Computed values

- YTaB4 (space group P6/mmm): r2SCAN Im ε_inter at ħω = 3 eV 15, Im ε_inter at ħω = 5 eV 9.9
- ordered Ba0.5Sr0.5Sn2 (space group F-43m): r2SCAN Im ε_inter at ħω = 0.5 eV 299, Im ε_inter at ħω = 0.75 eV 158, Im ε_inter at ħω = 1 eV 59, Im ε_inter at ħω = 1.25 eV 29, Im ε_inter at ħω = 1.5 eV 17, Im ε_inter at ħω = 2 eV 11
- Ca5Ag2Ge (space group I4/mcm): r2SCAN Im ε_inter at ħω = 0.5 eV 86, Im ε_inter at ħω = 0.75 eV 46, Im ε_inter at ħω = 1 eV 25, Im ε_inter at ħω = 1.25 eV 16, Im ε_inter at ħω = 1.5 eV 14, Im ε_inter at ħω = 2 eV 13
- Sc2Rh4Ga3 (space group C2/m): r2SCAN Im ε_inter at ħω = 0.5 eV 35, Im ε_inter at ħω = 0.75 eV 35, Im ε_inter at ħω = 1 eV 34, Im ε_inter at ħω = 1.25 eV 31, Im ε_inter at ħω = 1.5 eV 26, Im ε_inter at ħω = 2 eV 18